Simulation summary

crystal  space group  system  theory  remark  result
amorphous TiO2 surface bearing 4.1 OH groups per nm²  -  reaction O-[C5H13O2Si]* + HfCl4 → O-HfCl3* + [C5H13O2Si]Cl* at a full inhibitor layer of trimethoxy(propyl)silane (bound by Si(nPr)(OMe)3 + H* → SiC5H13O2* + CH4O; 2.0 per nm²), 1.46 nm² cell, gas at 10 Pa  transition-state theory on HSE06-D3(BJ)//r2SCAN+rVV10  not checked against measurements; from a constrained structure, not a true saddle; one patch of a glass that a learned potential made; the top may be a constrained point on the way into the layer; with estimated vibrations  log10 of the rate constant of the reaction from the adsorbed state in s⁻¹ (250 °C) 5.4
bare (010) surface of NiSi (space group Pnma, b < a and b < c)  -  surface Si atom (bonded to 4 Ni and Si, and to Se of the adsorbate; 0.1 Å above the adsorbate-free surface's top heavy atom) beside reacted H2Se (split into Se (on Ni and Si) and 2 × H (on Si)), coverage 0.89 per nm²  r2SCAN+rVV10  the thin slab distorts; the surface is metastable, as it has a lower form; other products may be lower  shortest bond length Si-Ni 2.27 Å; longest bond length Si-Ni 2.44 Å; bond length Si-Si 2.48 Å; bond length Si-Se (to the adsorbate) 2.35 Å
two-atom system of uncharged Co and Sr in free space  -  lowest electronic state found, spin-unrestricted  scalar-relativistic CCSD(T)  unlike r2SCAN's  net number of unpaired spins (2.2 Å apart) 3
0.25 ML O(hcp)/Ru(0001)-(2×2)  -  surface Ru atom (bonded to O and 9 Ru, and to O of the adsorbate; 1.1 Å below the adsorbate-free surface's top heavy atom) beside intact adsorbed Si(OEt)4, coverage 0.99 per nm²  PBEsol ΔSCF on r2SCAN+rVV10 geometries  its lab check passed, but had no case like this  core-level Ru 3d5/2 binding energy (from the Fermi level, calibrated to one measured line) 280.15 eV; core-level Ru 3d5/2 binding-energy shift (relative to the substrate's own line) 0.16 eV
baddeleyite (zirconium(IV) oxide)  -  Cl(O) center, in its lowest form at each charge  r²SCAN  not checked against measurements  transition level above valence band (+1/0) 4.04 eV; pressure coefficient of the transition level's height above the valence band (+1/0) 17 meV/GPa; pressure coefficient of the transition level's depth below the conduction band (+1/0) -16 meV/GPa
perovskite-phase CaTiO3  -  (001) film at 0% biaxial strain, space group Pnma, pseudocubic axes a ≤ b  GGA-PBEsol  the same calculation in PBEsol on the r2SCAN+rVV10 structure missed its lab check  optical permittivity along a 6.28; optical permittivity along b 6.28; optical permittivity along c 6.28
α-cristobalite SiO2(101) surface with 4.9 NH2 groups per nm²  -  surface Si atom (bonded to 3 O and N; 1.9 Å below the surface's top heavy atom; one of 4 alike)  HSE06 ΔSCF on r2SCAN+rVV10 geometries  its lab check passed, but had no case like this; one of several forms of this termination; the surface is metastable, as it has a lower form  core-level Si 2p3/2 binding energy (from the vacuum level, calibrated to one measured line) 106.84 eV; core-level Si 2p3/2 binding-energy shift (relative to the substrate's own line) -0.20 eV
Si(100)-(2×1) with H-Si-Si-H surface dimers  -  reaction Si-H* + SiH2(NEt2)2 → Si-SiH2(NEt2)* + HNEt2 (ligand exchange on a hydrogen-ended surface), 1.18 nm² cell  r2SCAN+rVV10  not checked against measurements; a higher saddle may lie on the way; a lower path may exist; crowded by its periodic images; the saddle covers only part of the step; the saddle may be that of another motion  activation barrier (from the adsorbed state) 0.96 eV; transition-state energy (relative to the separated reactants) 0.36 eV; overall barrier (largest rise from any state to a later one, desorption included) 0.96 eV
gaseous MnMe2⁺  -  quintet, cation of: dimethylmanganese  ωB97X-D3(BJ)  -  Hirshfeld charge on the Mn atom 0.80 e; Hirshfeld charge on each methyl ligand 0.10 e; Hirshfeld spin population on the Mn atom 4.26; Hirshfeld spin population on each methyl ligand -0.13
the gas-phase dissociative ionization e⁻ + WBr3 → WBr2⁺ + Br + 2 e⁻  -  -  ωB97M-V//ωB97X-D3(BJ)  not checked against measurements  thermochemical threshold energy at 0 K 11.66 eV
gas-phase reaction Nb(NtBu)(NEt2)3 + HF → Nb(NtBu)F(NEt2)2 + HNEt2  -  -  ωB97M-V//PBE0-D3(BJ)  not checked against measurements  reaction enthalpy at 298 K -98.8 kJ/mol; Gibbs energy of reaction at 298 K and 1 bar -114 kJ/mol; Gibbs energy of reaction at 500 K and 1 bar -126 kJ/mol; Gibbs energy of reaction at 700 K and 1 bar -138 kJ/mol
3C-carborundum  F-43m, cubic  Ca(C) center, with the pure elements as reservoirs  HSE  not checked against measurements  formation energy with Fermi level at valence band top (charge 0) 10.40 eV